| formula | theory | electrically active surface concentration [10¹⁹ cm⁻³] |
|---|---|---|
| junction formed by annealing 30 nm of Ge containing 2×10¹⁹ cm⁻³ P over a background doping of 5×10¹⁷ cm⁻³ Ga for 1300 s at 680 °C | VASP (LDA) | 1.76 |